Calculations on Ti2Si2MoC5 (space group P3m1) (P3m1 order with 0% unlike pairs) with PET-MAD-S 1.6 (machine-learned potential) yield an E − E(P3m1 order, 25% unlike pairs) of 7.671 meV atom⁻¹. Calculations on Cd5Hg3S8 (space group P3m1) (P3m1 order with 12% unlike pairs) with PET-OMat-S (machine-learned potential) yield an E − E(P3m1 order, 25% unlike pairs) of -0.536 meV atom⁻¹. With SevenNet-0 (machine-learned potential), we obtain for Ga2PSb (space group P3m1) (P3m1 order with 50% unlike pairs) an E − E(P3m1 order, 25% unlike pairs) of 1.935 meV atom⁻¹. With PBEsol, we obtain for AlGaN2 (space group P3m1) (P3m1 order with 50% unlike pairs) an E − E(P3m1 order, 25% unlike pairs) of 1.445 meV atom⁻¹. With HSE06, we obtain for Sc2BiSb (space group P-6m2) (remark: doubtful: it includes the strain energy of another functional's geometry) an E − E(P3m1 order, 25% unlike pairs) of 0.032 meV atom⁻¹.